Computed values

InGaZnO4 in a low-density amorphous state at 4.75 g/cm³, O atom (bonded to 2 In and 1 Ga; 3.79 Å from the defect) at an O vacancy holding two H (charge +2; as one H on metal and a hydroxyl; the missing O was bonded to 1 In and 3 Zn; nearest metals Zn at 1.9 Å, In at 1.9 Å, Zn at 2.0 Å, Zn at 3.1 Å and Zn at 3.2 Å) | DFT-r2SCAN (remark: such values missed their lab check; a learned potential made the glass) | C_Q (e²qQ/h) of ¹⁷O: 5.85 MHz | asymmetry parameter of the nuclear quadrupole interaction: 0.12